DFT results

According to r²SCAN, a Mo atom occupying a Ti lattice site (Mo_{Ti}) (site 1 of 2) in ordered Hf0.25Zr0.25Ti0.5N in #119 (sublattice concentration 1/8) (remark: doubtful: it includes the strain energy of another functional's geometry) has a substitution energy of 3.10 eV.

At the PBEsol+D3(BJ) level, a 2D slab of Sn3SSe5 (remark: doubtful) shows a conduction-band effective mass of 0.32 m₀.